Simulation summary

[rev-vdW-DF2] MoOCl4(ads) on Mo5Si3(110) with Si termination: Mo-O bond length within the adsorbate = 2.04 Å